Task: estimate the binary-encounter-Bethe (BEB) theory on G0W0 levels//ωB97X-D3(BJ) result for gaseous AgCp (name: (cyclopentadienyl)silver) (remark: not checked against measurements).
Answer: k_iz (Maxwellian, T_e = 2 eV) 1.4e-15 m³/s, k_iz (Maxwellian, T_e = 3 eV) 7.7e-15 m³/s, k_iz (Maxwellian, T_e = 5 eV) 3.7e-14 m³/s and k_iz (Maxwellian, T_e = 10 eV) 1.5e-13 m³/s